Computed values

Q: What does HSE06 give for LiKSi2O5 (P2_1)?
A: The calculated E_gap is 6.5 eV.

Q: What does r2SCAN give for V2K9P4F5 (Cm)?
A: The calculated E_gap is 0.0 eV.

Task: estimate the r²SCANh result for MgB2C2 (P-3m1).
Answer: calculated E_gap 3.0 eV

Task: estimate the HSEsol result for Hf2BiRbO6 (Amm2).
Answer: calculated E_gap 4.6 eV

Q: What does GW (G0W0@r²SCAN) give for OsBa3ON4 (I4/mcm) (start: r²SCAN)?
A: The calculated E_gap is 2.6 eV.

Q: What does HSE06 give for PaCaLiF8 (I-4)?
A: The calculated E_gap is 6.5 eV.

Task: estimate the HSE06 result for GaSi6P (I-4).
Answer: calculated E_gap 0.9 eV

Q: What does HSE06 give for IrCo2As3S3 (P2_1)?
A: The calculated E_gap is 1.5 eV.